First-principles data

Li5Zn4Si4 (R3m) | r2SCAN+rVV10 | D_calc 3.46 g/cm3 | formation energy with respect to competing phases 26 meV/atom | energy of cohesion 2.84 eV atom⁻¹ | density of states at the Fermi level 0.12 per eV per atom
Co2Rh2CuB2 (Cmmm) | PBEsol | D_calc 9.72 g/cm3 | density of states at the Fermi level 1.03 per eV per atom
Sr2AgCd (Fm-3m) | r2SCAN | D_calc 5.25 g/cm3 | formation energy with respect to competing phases 57 meV/atom | density of states at the Fermi level 0.81 per eV per atom
K2Na2PtH6 (R-3m) | r2SCAN | D_calc 2.38 g/cm3 | formation energy with respect to competing phases 77 meV/atom | energy of cohesion 2.48 eV atom⁻¹ | density of states at the Fermi level 0.09 per eV per atom
CaMgPd2 (Fm-3m) | PBEsol | D_calc 6.33 g/cm3 | density of states at the Fermi level 0.41 per eV per atom
B33 TiNi (Cmcm) | r2SCAN | D_calc 6.54 g/cm3 | formation energy with respect to competing phases -32 meV/atom | energy of cohesion 5.07 eV atom⁻¹ | density of states at the Fermi level 0.39 per eV per atom; vs expt.: TiNi (phase not stated): density 6.45 g/cm³ (55-Nitinol, near-equiatomic)
B1 yttrium phosphide | r2SCAN | D_calc 4.34 g/cm3 | density of states at the Fermi level 0.07 per eV per atom; vs expt.: density 4.32 g/cm³ (X-ray)
Sr5Au4Te3 (P-3m1) | r2SCAN+rVV10 | D_calc 7.15 g/cm3 | formation energy with respect to competing phases 28 meV/atom | energy of cohesion 4.08 eV atom⁻¹ | density of states at the Fermi level 0.09 per eV per atom
RbPdNbS3 (Cmcm) | r2SCAN | D_calc 4.82 g/cm3 | energy of cohesion 4.38 eV atom⁻¹ | density of states at the Fermi level 0.282 per eV per atom
TaOsSb (Pnma) | r2SCAN | D_calc 14.94 g/cm3 | formation energy with respect to competing phases 553 meV/atom | energy of cohesion 5.94 eV atom⁻¹ | density of states at the Fermi level 0.30 per eV per atom
KLaSnSe4 (P21) | r2SCAN | D_calc 4.49 g/cm3 | energy of cohesion 3.98 eV atom⁻¹
TaNb (Pm-3m) | r2SCAN | D_calc 12.60 g/cm3 | formation energy with respect to competing phases 11 meV/atom | energy of cohesion 7.19 eV atom⁻¹ | density of states at the Fermi level 1.33 per eV per atom
L12 PdCu3 | r2SCAN | D_calc 9.96 g/cm3 | formation energy with respect to competing phases -11 meV/atom | energy of cohesion 4.04 eV atom⁻¹ | density of states at the Fermi level 0.37 per eV per atom
Cs3Au3Hg (P-62m) | optB86b-vdW | D_calc 6.71 g/cm3
KLiSiF6 (P312) | r2SCAN+rVV10 | D_calc 2.62 g/cm3 | formation energy with respect to competing phases 21 meV/atom | energy of cohesion 4.83 eV atom⁻¹
HfTiCH2 (P3m1) | r2SCAN | D_calc 8.61 g/cm3 | formation energy with respect to competing phases 28 meV/atom | energy of cohesion 5.50 eV atom⁻¹ | density of states at the Fermi level 0.15 per eV per atom
La2IrIn8 (P4/mmm) | r2SCAN | D_calc 8.31 g/cm3 | formation energy with respect to competing phases -2 meV/atom | energy of cohesion 3.66 eV atom⁻¹ | density of states at the Fermi level 0.37 per eV per atom
Ca2CuZn2P3 (P63/mmc) | r2SCAN+rVV10 | D_calc 4.12 g/cm3 | energy of cohesion 3.73 eV atom⁻¹
Ag3SeBr (R3m) | r2SCAN+rVV10 | D_calc 6.57 g/cm3 | energy of cohesion 2.90 eV atom⁻¹ | density of states at the Fermi level 0.016 per eV per atom
RbFeSeS (Immm) | r2SCAN+rVV10 | D_calc 3.83 g/cm3 | formation energy with respect to competing phases 3 meV/atom | energy of cohesion 3.87 eV atom⁻¹
Hf2SiAsTe2 (P-4m2) | r2SCAN+rVV10 | D_calc 8.63 g/cm3 | formation energy with respect to competing phases 40 meV/atom | energy of cohesion 5.22 eV atom⁻¹ | density of states at the Fermi level 0.21 per eV per atom
cubic perovskite cesium calcium fluoride | r2SCAN | D_calc 4.14 g/cm3 | formation energy with respect to competing phases -11 meV/atom | energy of cohesion 4.82 eV atom⁻¹
NaDyTi2O6 (R3) | r2SCAN | D_calc 5.58 g/cm3
Be2(BO3)(OH)·H2O (P1) | r2SCAN+rVV10 | D_calc 2.09 g/cm3 | formation energy with respect to competing phases -1 meV/atom | energy of cohesion 5.37 eV atom⁻¹; vs expt.: Be2(BO3)(OH)(H2O) (berborite, 1T, P3): density 2.05 g/cm³ (calculated from X-ray cell)